First-principles data

## cubic Fe8Ti3Hf2Sb3 in Pm-3m
r2SCAN meta-GGA results
bulk modulus: 134 GPa